Computed values

compound	system	method	remark	result
gaseous Ta(NEt2)3	name: tris(diethylamido)tantalum	ωB97X-D3(BJ)	-	ZPE correction 11.394 eV
bare Ru(0001) surface	reaction nPrCOOH → C4H7O2* + H* (by O-H scission; nPrCOOH = butanoic acid), 1.01 nm² cell	r²SCAN+rVV10	-	Bader net atomic charge of the reacting Ru at the saddle point 0.05 e; Bader net atomic charge of the reacting O at the saddle point -1.15 e; Bader net atomic charge of the reacting H at the saddle point 0.20 e
diamond (C)	La on a lattice site (La_C), charge -1	r2SCAN meta-GGA	-	La self-force constant (same in all directions) 34.9 eV/Å²
amorphous HfO2 with 6.7×10¹⁴ OH/cm²	reaction [C5H7O2]* + Hf(NEtMe)4 → NEtMe* + [C5H7O2]Hf(NEtMe)3* (Hf(NEtMe)4 = tetrakis(ethylmethylamido)hafnium) at a full inhibitor layer of acetylacetone (enol) (bound by Hacac + OH* → C5H7O2* + H2O; 3.3 per nm²), less one molecule per cell,, 1.19 nm² cell	rev-vdW-DF2//r²SCAN+rVV10	not checked against measurements; crowded by its periodic images; from a constrained structure, not a true saddle; one patch of a glass that a learned potential made	energy barrier with respect to the adsorbed state 2.44 eV
gas-phase reaction ScCl3 + H2O → ScCl2(OH) + HCl	-	ωB97M-V	not checked against measurements; the saddle lies below the separated products; the reactants first form a complex; a lower saddle may have been missed; the barrier from the reactants' complex may be much higher	Δ‡H (one step, 298 K, from separated reactants) -28.7 kJ/mol; one-step Gibbs activation energy at 298 K and 1 bar with respect to the free reactants 10 kJ/mol; one-step Gibbs activation energy at 500 K and 1 bar with respect to the free reactants 37 kJ/mol; one-step Gibbs activation energy at 700 K and 1 bar with respect to the free reactants 64 kJ/mol; activation entropy at 298 K and 1 bar for a single step, relative to separated reactants -131 J/(mol K)
β-Si3N4	vacant N site (Va_N), on the N site with 3 Si neighbours at a mean 1.74 Å, net spin 0 μB at charge -1 and 1 μB at charge -2, in a metastable form at charge -2	DD-r²SCAN	-	(−1/−2) level relative to the valence band maximum 5.61 eV; (−1/−2) level's depth below the conduction band minimum 1.34 eV
wz-Al0.75Sc0.25N with a cation-site In concentration of 8.33%	stress-free, one quasi-random Al32Sc12In4N48 cell, uniform polarization reversal through the layered hexagonal structure	r2SCAN meta-GGA	the same calculation in r2SCAN+rVV10 missed its lab check; real films switch at far lower fields	homogeneous-switching coercive field from the path's steepest slope, forward 20.9 MV/cm; ideal coercive field from the steepest point of the switching energy profile, backward 19.8 MV/cm
wurtzite AlN with Ca on 16.7% of the cation sites and Si on 16.7% of the cation sites	(0001) film at +1% biaxial strain, one quasi-random Al32Ca8Si8N48 cell, single domain	DFT-LDA	not checked against measurements	piezoelectric coefficient e33 1.52 C/m²; piezoelectric coefficient e31 -0.55 C/m²; piezoelectric coefficient e15 -0.33 C/m²; clamped-film piezoelectric coefficient e31,f -1.14 C/m²
aqueous cleavage of the As-O bond of As(OH)2-OAs(OH)2 (a cluster model of the native oxide of a III-V compound of As) by acid hydrolysis with H3O⁺	3 further explicit waters, etchant at 1 mol/L, associative path	ωB97M-V/SMD//B3LYP-D4	this method missed its lab check; probably too high, as the hydronium must stay beside the bond	ΔG‡ component at 25 °C from the electronic energy in vacuum -52.8 kJ/mol; ΔΔG‡_solv (continuum model, 25 °C) 43.7 kJ/mol; ΔZPE term of the free-energy barrier ΔG‡ at 25 °C 11.6 kJ/mol; thermal enthalpy contribution to the Gibbs free energy of activation at 25 °C -0.9 kJ/mol; entropy term (-TΔS) of the free energy barrier at 25 °C 56.2 kJ/mol
Pca2₁ Hf0.5Zr0.5O2 with Y on 6.25% and Ta on 6.25% of the cation sites	(001) film at -2% biaxial strain, one quasi-random Hf14Zr14Y2Ta2O64 cell, single domain, axis 1 the long one and 3 along the polarization as counted from fluorite	DFT-LDA	not checked against measurements	elastic tensor component C11 466 GPa; elastic tensor component C22 409 GPa; elastic tensor component C33 418 GPa; elastic tensor component C23 157 GPa; elastic tensor component C13 158 GPa; elastic tensor component C12 213 GPa
amorphous SiO2 with 4.1 OH per nm²	etch step (*O)SiF3 + HF(g) → *OH + SiF4(g) (HF breaking the last Si-O back bond; once the site has reacted with 2 HF), at a site where one Si atom starts bonded to F at 1.57, F at 1.57, F at 1.57, O at 1.59 Å, 1.45 nm² cell	r²SCAN+rVV10	not checked against measurements; one patch of a glass that a learned potential made; one site of one small amorphous model; the surface is metastable, as it has a lower form	adsorption energy E_ads prior to reaction, with negative values for exothermic adsorption -0.81 eV; energy of reaction between the separated reactants and the separated products 0.05 eV; ΔE_rxn (separated reactants → separated products, most favourable site found) -0.13 eV; reaction energy with products still adsorbed, relative to the separated reactants -0.38 eV
reaction in water of the OH⁻ anion with the silicon nitride model compound Si(NHSiH3)(NH2)2-NH2 to break the Si–N bond	3 further explicit waters, etchant at 1 mol/L, associative path	PBE0-D3(BJ)/SMD//B3LYP-D4	this method missed its lab check; ωB97M-V's Si-N barriers are far below those from measured etch rates	ΔG‡(25 °C, largest rise from reactants or any earlier minimum) 64.5 kJ/mol; log10(k_Eyring/s⁻¹) per bond at 25 °C with 1 mol/L etchant 1.5